{"compound": "m-HfO2(-111) with surface hydroxyls present as bridging OH (2.3 nm⁻²) and terminal OH (2.3 nm⁻²)", "system": "reaction Ru(dmbd)(CO)3 → RuC9H10O3* (in which the surface's O-H bond parts; Ru(dmbd)(CO)3 = tricarbonyl(2,3-dimethylbutadiene)ruthenium), in-plane cell area 1.31 nm², pressure of the gas 10 Pa", "method": "transition-state theory on rev-vdW-DF2//r²SCAN+rVV10", "remark": "this method missed its lab check on sticking probabilities", "Arrhenius activation energy Ea with the adsorbed state as initial state, T = 250 °C [eV]": 0.72, "log10[k(250 °C)/s⁻¹] for the adsorbed precursor state reacting": 4.9, "decadic logarithm of the reverse reaction rate constant, k in s⁻¹, at 250 °C": 7.8, "log10(forward TOF / s⁻¹) at 250 °C, without the back reaction": -3.1}